DFT results

- O-site N dopant in a-InGaZnO4, oxygen position formerly bound to one zinc (1.97 Å) and three indium atoms (2.06, 2.20, 2.21 Å): hybrid DFT (HSE06) (remark: a learned potential made the glass; not checked against measurements, and a related check on crystals missed; the RPA puts such levels lower in energy; one site in one model) transition level below conduction band (+1/-1) 1.42 eV